Compound, Space group, Method, Result
Cl3Eu2O, #12, r²SCAN, O atomic magnetic moment μ(O) -0.09 Bohr magnetons
Ca2Rh4Sn3, #64, r²SCAN, density of states at the Fermi energy including spin-orbit interaction 0.40 per eV per atom